Calculated properties

Q: What does MACE-MPA-0+D3(BJ) (machine-learned potential) give for CaH2CdO2Cl2 [P3m1, #156]?
A: The lowest zone-center optical phonon frequency (negative if imaginary) is 36.38 cm^-1.

Task: estimate the DFT (r2SCAN) result for AlS [Pnnm].
Answer: lowest zone-center optical phonon frequency (negative if imaginary) 80.60 cm^-1, κl,avg (300 K) 15.36 W/(m·K) and average lattice thermal conductivity of the isotopically pure crystal at 300 K 15.50 W/(m·K)

Q: What does MACE-MPA-0 (machine-learned potential) give for HfTiNS [R3m]?
A: The lowest zone-center optical phonon frequency (negative if imaginary) is 116.7 cm^-1.

Q: What does PET-OMat-S (machine-learned potential) give for Pb5S4Te [R-3m, #166] (+2% biaxial strain in the (11-20) plane, other dimensions held)?
A: The ΔE vs. the undeformed cell is 7.623 meV/atom and the direction-averaged in-plane stress σip (positive for tension) is 2.050 GPa.

Task: estimate the vdW-DF3-opt2 result for V2CP2 [C2/m, #12].
Answer: volume 12 A^3/atom

Task: estimate the DFT (PBEsol) result for Nb3Co2In3 [P-62m].
Answer: volume 17 A^3/atom

Task: estimate the DFT (PBEsol) result for Ag2PbCl4 [C2/m, #12].
Answer: bulk modulus 24 GPa

Q: What does DFT (r2SCAN) give for V2Al [Cmcm] (at 6 GPa)?
A: The volume is 13 A^3/atom.